Computed values

[LAK on r2SCAN geometries] InGaZnO4 in the amorphous phase, Zn atom (bonded to 4 O; 3.39 Å from the defect) at an O vacancy (charge 0; the missing O was bonded to 2 Ga and 1 Zn; nearest metals Ga at 1.3 Å, Zn at 1.9 Å, Ga at 2.5 Å, Ga at 3.1 Å and Zn at 3.4 Å) (remark: such values missed their lab check; a learned potential made the glass): QCC C_Q for Zn-67 = -17.6 MHz